## wurtzite AlN (P63mc), Si on Al's site next to a vacancy of N, charge +1, spin 1/2, about Cs symmetry, nucleus: Si with 3 N at 1.79 to 1.80 Å, part of the defect and with the most spin
HSE results
remark: the isotropic part lacks core polarization
isotropic hyperfine interaction with the ²⁹Si nucleus: -684 MHz
²⁹Si dipolar hyperfine coupling T (A∥ = a_iso + 2T): -39.7 MHz

## initially clean, unterminated 4H-SiC(11-20) after adsorbing 18.6 nm⁻² of Cl, removal of one surface atom as SiCl4(g), surface unit cell of 1.07 nm²
r2SCAN+rVV10 results
remark: not checked against measurements; a rebuilt layer, which a real surface needn't reach; an upper bound
ΔE_removal at the most favorable site found, with any ligands drawn from the surface: -1.01 eV

## the reaction CCHCHC* → CHCHC* + C* on Rh(100)
r2SCAN+rVV10//rev-vdW-DF2 results
remark: the same calculation in rev-vdW-DF2 missed its lab check
activation energy from the adsorbed reactant: 1.30 eV

## bond-breaking step that turns adsorbed CH₂CH into adsorbed C₂H₂ plus hydrogen adatom on Al/Ru-terminated RuAl(110)
r2SCAN+rVV10//rev-vdW-DF2 results
remark: not checked against measurements; the slab's lower magnetic state isn't used
reaction energy at infinite separation of the adsorbed species: -0.97 eV

## clean p(2×2)-reconstructed Ge(100) surface with asymmetric (buckled) dimers after uptake of 0.8 S atoms/nm², removal of one surface atom as Ge(g), surface unit cell of 1.28 nm²
HSE06//r2SCAN+rVV10 results
remark: not checked against measurements; an upper bound
ΔE_removal at the most favorable site found, with any ligands drawn from the surface: 3.75 eV

## Me-amd adsorbed on Co(0001), Me-amd: N,N'-dimethylacetamidinate
r2SCAN+rVV10//rev-vdW-DF2 results
remark: the same calculation in rev-vdW-DF2 missed its lab check
E_form (ref. CH₄(g), NH₃(g), H₂(g)): 3.52 eV

## diamond cubic silicon (Fd-3m, cubic), Se-B pair (SeSi–BSi), overall spin moment 0 μB when the defect charge is +1, 1 μB when it is 0
r²SCAN results
remark: such values missed their lab check
photoluminescence linewidth at 0 K for recombination of a conduction-band electron with the defect in charge state +1: 0.07 eV
emission linewidth at 0 K for hole capture by the 0 charge state: 0.07 eV

## cleavage of Si(SiH₃)₂(OH)-H at the Si-H bond by OH⁻ in the presence of N(CH₃)₄⁺ in aqueous solution, as a model of silicon, 3 extra explicit H2O, [preassociated etchant] = 1 M, associative mechanism
LC-ωPBE-D3(BJ)/SMD//B3LYP-D4 results
remark: this method missed its lab check; rough, as its top isn't a saddle
activation free energy at 25 °C (largest rise from the reactants or any earlier minimum): 61.7 kJ mol⁻¹
log₁₀(k_TST/s⁻¹) per bond (25 °C, [preassociated etchant] = 1 M): 2.0

## gaseous GaCl(OiPr), name: chloro(isopropoxo)gallium
binary-encounter-Bethe (BEB) theory on Hartree-Fock orbitals with an ωB97M-V threshold results
remark: this method missed its lab check
maximum of the total ionization cross section σ_ion(E) for electron collisions: 14.9 Å²

## amorphous Si4O5N2, reaction Si-N + HCl → Si-Cl + H-N of one molecule with one Si-N bond, at one 1.84 Å bond picked for a low product, with the attacked Si bonded to 3 O and 1 N, and the leaving N to 3 Si at angles of 110° and 142° to the bond
PBE0-D3(BJ) on r2SCAN+rVV10 geometries results
remark: the same calculation in r2SCAN+rVV10 missed its lab check on reaction energies; a learned potential made the glass
reaction energy ΔE referenced to the isolated molecule and the bare glass, negative if favorable: -1.79 eV

## polar orthorhombic (Pca21) HfO2 with Sr on 3.12% of the cation sites and Nb on 6.25% of the cation sites, stress-free, one quasi-random Hf29Nb2SrO64 cell
DFT-LDA results
remark: not checked against measurements
unit-cell dimension a: 5.191 Å
lattice constant b: 4.986 Å
lattice parameter c: 5.008 Å

## monoclinic HfO2 (P21/c), interstitial Rh, charge 0, spin 1/2, about C1 symmetry, nucleus: O with 3 Hf at 2.09 to 2.23 Å and 1 Rh at 2.11 Å, 2.11 Å from the atom with the most spin
PBEsol on HSE06 geometries results
remark: this charge is never the stable one
¹⁷O hyperfine coupling (A_xx + A_yy + A_zz)/3: -20.1 MHz
anisotropic ¹⁷O hyperfine coupling constant b (A∥ = a + 2b): -10.6 MHz
¹⁷O C_Q: -3.16 MHz
atomic spin population (Voronoi partitioning): 0.064 electrons

## pristine (010) facet of Pnma NiSi (smallest lattice constant b), C atom (bonded to H and 2 C) of intact adsorbed Ru(EtCp)2, areal coverage of 0.44 per square nanometer
RPBE ΔSCF on r2SCAN+rVV10 geometries results
remark: not checked against measurements; the thin slab distorts; the surface is metastable, as it has a lower form; partly dissociated, with a bond stretched by over 18%
ΔE_B(C 1s) after adding the work function Φ of the adsorbate-free surface, relative to C bound to H, 2 C and Ru in gaseous (EtCp)2Ru (1.43, 1.43 and 2.18 Å from its non-H neighbors): -1.19 eV

## formation of MoBr₃* and NH₃* from Mo(NH₃)Br₃* on the Mo/N-terminated (001) facet of β-phase Mo₂N
harmonic transition-state theory on r2SCAN+rVV10//rev-vdW-DF2 results
remark: the same calculation in rev-vdW-DF2 missed its lab check on barriers; may include the slab's own magnetism; the barrier may be far too high, as the path may not begin at the reactant's lowest pose; a reactant or product has no intact minimum; further bonds break past the saddle
log10 of the forward rate coefficient in s⁻¹ at 200 °C: 9.8
log10 of the forward rate coefficient in s⁻¹ at 300 °C: 10.3
log10 of the forward rate coefficient in s⁻¹ at 400 °C: 10.7

## surface-hydroxylated m-ZrO₂(001) (7.5 OH_br/nm²), N atom (in C8H24N4Ta; bonded to 2 C and Ta; one of 2 alike) of the adsorbed product of the step O-H* + Ta(NMe2)5 → O-Ta(NMe2)4* + HNMe2, areal coverage of 0.93 per square nanometer
r2SCAN ΔSCF on r2SCAN+rVV10 geometries results
remark: its lab check passed, but had no case like this; the product may have lower forms
N 1s core-level binding energy (CLBE, from the surface's pre-adsorption vacuum level, aligned to one measured peak): 402.75 eV

## self-standing CeO₂(111) film of 5 cationic layers derived from the bulk Fm-3m fluorite structure, 3 O replaced by NH on each surface per 51 Å² cell
r2SCAN+rVV10 results
remark: not checked against measurements
average nearest-neighbour bond length in cation plane 1 counted inwards from the surface (mean of upper and lower faces): 2.371 Å
average nearest-neighbour bond length in cation plane 2 counted inwards from the surface (mean of upper and lower faces): 2.350 Å
average nearest-neighbour bond length in cation plane 3 counted inwards from the surface (mean of upper and lower faces): 2.350 Å